HSE06 run on VOF [P21/c] finished: computed least direct gap = 2.51 eV
HSE06 run on Na3Ba3Bi2As [P-62m, no. 189] finished: computed least direct gap = 0.89 eV, computed band gap with spin-orbit coupling = 0.59 eV, computed least direct gap with spin-orbit coupling = 0.59 eV
HSE06 run on ZrS2 [R-3m, no. 166] finished: computed least direct gap = 2.48 eV, computed band gap with spin-orbit coupling = 1.59 eV; vs measured: ZrS2 (C6, P-3m1): band gap = 1.68 eV (indirect)
HSE06 run on BaCu(CO3)F2 [Pbcm, no. 57] finished: computed least direct gap = 3.99 eV